DFT results

PBEsol gives Mg4 O12 Ti3 Zr1 (P-1) a volume of 10.2 Å³/atom.
r2SCAN gives silver substituting for vanadium (Ag_{V}) in L12 VPd3 (1 in 8) a density of states within about 0.4 eV of the Fermi level of 0.896 states/eV per atom, a spin polarisation near the Fermi level of 45.91 % and a largest spin moment on one atom of 1.771 μB.
r2SCAN predicts that the Al1 Ca2 Sr1 (110) surface (P4/mmm) (5.3 Å film) has a density of states within about 0.2 eV of the Fermi level of 0.871 states/eV per atom.
PBEsol predicts that a neutral H interstitial in BaV2F6 (P-31m) (27-atom cell) (remark: not the ground state) has a net spin moment of the cell of 17 μB and a largest spin moment on one atom of 2.255 μB.
PBEsol predicts that B8 Cr3 W3 (P-1) has a net magnetic moment of 0.05 μB/atom.
r2SCAN gives the (100) surface of ScRu2Ga2 (P4/mbm) (14.1 Å film) a density of states within about 0.2 eV of the Fermi level of 0.444 states/eV per atom.
HSE06 predicts that a neutral platinum antisite on the ruthenium site (PtRu) (site 2 of 4) in Al3 Pt1 Ru4 Ti2 (R3m) (30-atom cell) has a density of states within about 0.4 eV of the Fermi level of 0.163 states/eV per atom.
PBEsol predicts that Ga4 Ir2 Sc1 (R-3m) has a density of states within about 0.2 eV of the Fermi level of 0.454 states/eV per atom.
r2SCAN+D4 predicts that Cu4Zn4Al (I4/mmm) has a density of states within about 0.2 eV of the Fermi level of 0.217 states/eV per atom.
PBEsol predicts that Al1 Cu1 Ni2 Te4 (I-4) has a volume of 24.5 Å³/atom.
MACE-MPA-0 (machine-learned potential) gives the (110) surface of CoNi4 (I4/m) (11.6 Å film) a surface energy of 2.86 J/m2.
r2SCAN gives bromine substituting for selenium (BrSe) (site 1 of 2) in Pb8 S5 Se3 (P2/m) (1 in 6) a substitution energy of 0.19 eV.